DFT results

ordered YSc2.5In0.5N4 in P4/mmm, #123 was studied in PET-MAD-S 1.6 (machine-learned potential), where its formation enthalpy equals -1.8 eV atom⁻¹.